We ran r2SCAN+rVV10 on an individual Rh atom on an uncovered GaAs(110) substrate (remark: this method missed its lab check on barriers; it lies within the top layers, so is no ordinary adatom) and found that its lowest hopping diffusion barrier is 0.851 eV and its second-lowest directional hopping barrier for surface diffusion is 1.818 eV.